Simulation summary

LiBa$_2$IO$_6$ (space group Fm-3m, no. 225) | r2SCAN | formation energy: -2.02 eV per atom